First-principles data

According to r2SCAN, an iridium-for-niobium substitution in B-niobium pentoxide has a Bader charge on Ir for defect charge state q = -2 of 1.73 e.
According to r²SCAN+rVV10, an iridium-for-molybdenum substitution in 2H-molybdenum ditelluride (remark: this charge state isn't settled) has a Bader charge on Ir for defect charge state q = +2 of -0.49 e and a Bader charge on Ir for defect charge state q = -1 of -0.49 e.